Calculated properties

* monoclinic Sr₃Ba₃P₃ICl₂ [Cm]: HSE06 (remark: doubtful: it includes the strain energy of another functional's geometry) energy of mixing from BaSrPCl and BaSrPI in the R3m structure 13.98 meV/atom